Computed values

pristine (111) facet of Ir, ordered monolayer of C6H6O (R-OH → RO* + ½ H2, R = phenyl), molecular coverage 5.24 nm⁻², 2 per periodic cell / BEEF-vdW on rev-vdW-DF2 geometries (remark: this kind of calculation missed its lab check; such changes were mostly too negative) / ΔWF upon coating -1.36 eV
pristine (0001) facet of Co, ordered monolayer of the thiol C18H38S (R-SH → RS* + ½ H2, R = octadecyl), molecular coverage 5.44 nm⁻², 2 per periodic cell / rev-vdW-DF2 (remark: this kind of calculation missed its lab check; such changes were mostly too negative) / ΔWF upon coating -1.78 eV
bare Al(111), ordered monolayer of the sulfonic acid C12H26O3S (R-SO3H → RSO3* + ½ H2, R = dodecyl), 3.63 molecules per nm², 1 per cell / r2SCAN+rVV10 on rev-vdW-DF2 geometries (remark: this kind of calculation missed its lab check; such changes were mostly too negative; a thicker slab binds a little more weakly) / ΔWF upon coating -1.18 eV
bare AlN(10-10), ordered monolayer of the alcohol C8H18O (R-OH → RO* + H*, R = octyl, H* on a surface anion), 2.59 molecules per nm², 2 per cell / rev-vdW-DF2 (remark: this kind of calculation missed its lab check; such changes were mostly too negative) / work function change upon coating (vacuum level shift, no band bending) -0.36 eV
bare rutile SnO2(110), ordered monolayer of the sulfonic acid C6H6O3S (R-SO3H → RSO3* + H*, R = phenyl, H* on a surface anion), 2.33 molecules per nm², 1 per cell / r2SCAN+rVV10 on rev-vdW-DF2 geometries (remark: this kind of calculation missed its lab check; sensitive to the slab's thickness; such changes were mostly too negative) / work function change upon coating (vacuum level shift, no band bending) -1.46 eV
pristine (110) facet of Ta, ordered monolayer of the thiol C6H5F9S (R-SH → RS* + ½ H2, R = 1H,1H,2H,2H-perfluorohexyl), molecular coverage 3.26 nm⁻², 1 per periodic cell / rev-vdW-DF2 (remark: this kind of calculation missed its lab check; such changes were mostly too negative) / ΔWF upon coating -0.08 eV
pristine (111) facet of Rh, ordered monolayer of the carboxylic acid C7HF5O2 (R-COOH → RCOO* + ½ H2, R = pentafluorophenyl), molecular coverage 2.68 nm⁻², 1 per periodic cell / r2SCAN+rVV10 on rev-vdW-DF2 geometries (remark: this kind of calculation missed its lab check; such changes were mostly too negative) / ΔWF upon coating 0.10 eV
4H-SiC(0001), with one OH on each top Si atom, ordered monolayer of the aminosilane C16H34F3NSi (O-H* + R-SiMe2(NMe2) → O-SiMe2R* + HNMe2, R = 12,12,12-trifluorododecyl), 3.05 molecules per nm², 1 per cell / optB88-vdW on rev-vdW-DF2 geometries (remark: this kind of calculation missed its lab check; on the hexagonally stacked one of this polytype's two terraces; such changes were mostly too negative; the uncoated slab has two close forms, which differ in work function; the reference surface relaxed to a lower form) / work function change upon coating (vacuum level shift, no band bending) 1.13 eV
bare wurtzite ZnO(10-10), ordered monolayer of the carboxylic acid C13H26O2 (R-COOH → RCOO* + H*, R = dodecyl, H* on a surface anion), 4.47 molecules per nm², 3 per cell / r2SCAN+rVV10 on rev-vdW-DF2 geometries (remark: this kind of calculation missed its lab check; such changes were mostly too negative) / work function change upon coating (vacuum level shift, no band bending) -0.50 eV
pristine (111) facet of Ni, ordered monolayer of the phosphonic acid C18H39O3P (R-PO(OH)2 → RPO3* + H2, R = octadecyl), molecular coverage 3.85 nm⁻², 1 per periodic cell / r2SCAN+rVV10 on rev-vdW-DF2 geometries (remark: this kind of calculation missed its lab check; such changes were mostly too negative) / ΔWF upon coating -0.33 eV
bare tetragonal SrTiO3(001), SrO-ended, ordered monolayer of the phosphonic acid C10H6F17O3P (R-PO(OH)2 → RPO3H* + H*, R = 1H,1H,2H,2H-perfluorodecyl, H* on a surface anion), molecular coverage 3.3 nm⁻², 1 per periodic cell / rev-vdW-DF2 (remark: this kind of calculation missed its lab check; such changes were mostly too negative; protons moved, so the layer isn't quite the equation's product; includes a rearrangement of the surface) / work function change upon coating (vacuum level shift, no band bending) 3.02 eV
clean (100) facet of TiC, ordered monolayer of the amine C4H11N (R-NH2 → RNH2*, R = butyl), molecular coverage 5.36 nm⁻², 1 per periodic cell / BEEF-vdW on rev-vdW-DF2 geometries (remark: this kind of calculation missed its lab check; such changes were mostly too negative) / ΔWF upon coating -2.54 eV
rutile TiO₂, clean (110) surface, ordered monolayer of the phosphonic acid C11H23O3P (R-PO(OH)2 → RPO3H* + H*, R = undec-10-enyl, H* on a surface anion), molecular coverage 2.61 nm⁻², 1 per periodic cell / optB88-vdW on rev-vdW-DF2 geometries (remark: this kind of calculation missed its lab check; sensitive to the slab's thickness; such changes were mostly too negative) / work function change upon coating (vacuum level shift, no band bending) -1.02 eV
pristine (111) facet of Pt, ordered monolayer of the phosphonic acid C11H23O3P (R-PO(OH)2 → RPO3H* + ½ H2, R = undec-10-enyl), molecular coverage 5 nm⁻², 1 per periodic cell / rev-vdW-DF2 (remark: this kind of calculation missed its lab check; such changes were mostly too negative; includes a rearrangement of the surface) / ΔWF upon coating -1.93 eV
clean (101̄0) facet of GaN, ordered monolayer of the carboxylic acid C3H6O2 (R-COOH → RCOO* + H*, R = ethyl, H* on a surface anion), molecular coverage 2.43 nm⁻², 2 per periodic cell / BEEF-vdW on rev-vdW-DF2 geometries (remark: this kind of calculation missed its lab check; such changes were mostly too negative) / work function change upon coating (vacuum level shift, no band bending) -1.28 eV
clean (100) facet of TiN, ordered monolayer of the phosphonic acid C6H6F9O3P (R-PO(OH)2 → RPO3H* + ½ H2, R = 1H,1H,2H,2H-perfluorohexyl), molecular coverage 3.74 nm⁻², 2 per periodic cell / r2SCAN+rVV10 on rev-vdW-DF2 geometries (remark: this kind of calculation missed its lab check; such changes were mostly too negative) / ΔWF upon coating 2.31 eV
clean (110) facet of RuAl, ordered monolayer of the thiol C4H10S (R-SH → RS* + ½ H2, R = butyl), molecular coverage 3.19 nm⁻², 2 per periodic cell / optB88-vdW on rev-vdW-DF2 geometries (remark: this kind of calculation missed its lab check; r2SCAN+rVV10's magnetism here may be an artefact; such changes were mostly too negative; noisy by about 0.05 eV) / ΔWF upon coating -1.13 eV
bare WC(0001), ending in W, ordered monolayer of the carboxylic acid C13H26O2 (R-COOH → RCOO* + ½ H2, R = dodecyl), molecular coverage 3.9 nm⁻², 2 per periodic cell / rev-vdW-DF2 (remark: this kind of calculation missed its lab check; such changes were mostly too negative; a carboxylate has bent over, and binds through its carbon too) / ΔWF upon coating -1.36 eV
clean (110) facet of NiAl, ordered monolayer of the alkyne C8H6 (R-C≡CH → RCC* + ½ H2, R = phenyl), molecular coverage 4.33 nm⁻², 2 per periodic cell / rev-vdW-DF2 (remark: this kind of calculation missed its lab check; such changes were mostly too negative) / ΔWF upon coating -1.60 eV
pristine (110) facet of W, ordered monolayer of the phosphonic acid C11H23O3P (R-PO(OH)2 → RPO3H* + ½ H2, R = undec-10-enyl), molecular coverage 3.54 nm⁻², 1 per periodic cell / r2SCAN+rVV10 on rev-vdW-DF2 geometries (remark: this kind of calculation missed its lab check; such changes were mostly too negative) / ΔWF upon coating -2.12 eV
bare Cu(100), ordered monolayer of the alkyne C12H5F17 (R-C≡CH → RCC* + ½ H2, R = 1H,1H,2H,2H-perfluorodecyl), 2.63 molecules per nm², 1 per cell / rev-vdW-DF2 (remark: this kind of calculation missed its lab check; such changes were mostly too negative) / ΔWF upon coating 0.16 eV
hydroxylated monoclinic HfO2(-111), with 2.3 terminal OH and 2.3 bridging OH per nm², ordered monolayer of the silanetriol C4H12O3Si (O-H* + R-Si(OH)3 → O-Si(OH)2R* + H2O, R = butyl), 4.58 molecules per nm², 2 per cell / r2SCAN+rVV10 on rev-vdW-DF2 geometries (remark: this kind of calculation missed its lab check; such changes were mostly too negative; the silanes aren't cross-linked) / work function change upon coating (vacuum level shift, no band bending) -0.98 eV
pristine (1̄11) facet of monoclinic-phase ZrO₂, ordered monolayer of the sulfonic acid C10H5F17O3S (R-SO3H → RSO3* + H*, R = 1H,1H,2H,2H-perfluorodecyl, H* on a surface anion), molecular coverage 3.38 nm⁻², 3 per periodic cell / rev-vdW-DF2 (remark: this kind of calculation missed its lab check; such changes were mostly too negative) / work function change upon coating (vacuum level shift, no band bending) 0.66 eV